Simulation summary

When CrPt$_4$NiP (chromium platinum nickel phosphide) [P4/mmm] is calculated with AM05, the magnetization M is 0.44 μB per atom.